compound & symmetry & method & elastic constant C11 [GPa] & elastic constant C12 [GPa] & elastic constant C13 [GPa] & elastic constant C33 [GPa] & elastic constant C44 [GPa] & elastic constant C66 [GPa] \\
\hline
Cd4TeSeS2 & I-42m & r²SCAN+rVV10 and r²SCAN & 66.6 & 49.7 & 49.3 & 64.5 & 20.8 & 22.6 \\